DFT results

r2SCAN on HSE06 geometries predicts that a complex of Ti incorporated on the Hf sublattice and an O vacancy (Ti_Hf–V_O) in m-hafnium(IV) oxide (charge -2, spin 1, on the O site with 4 Hf at a mean 2.20 Å, about C1 symmetry, nucleus: O with 2 Hf at 1.98 to 2.06 Å and 1 Ti at 2.13 Å, 2.13 Å from the atom with the most spin) (remark: in a test radical the isotropic part was over 25% off the all-electron value) has an isotropic ¹⁷O hyperfine coupling a of 1.02 MHz and an axial ¹⁷O hyperfine coupling b (A∥ = a + 2b) of -0.55 MHz. PBEsol on HSE06 geometries predicts that As on Si's site next to P on Si's site in α-quartz SiO2 [P3221] (charge -1, spin 1/2, about C1 symmetry, nucleus: O with 1 Si at 1.58 Å and 1 As at 2.07 Å, 2.07 Å from the atom with the most spin) (remark: this charge is never the stable one) has an isotropic ¹⁷O hyperfine coupling a of 0.29 MHz, an axial ¹⁷O hyperfine coupling b (A∥ = a + 2b) of -9.32 MHz and a net spin on the atom (in its Voronoi cell) of 0.058 electrons.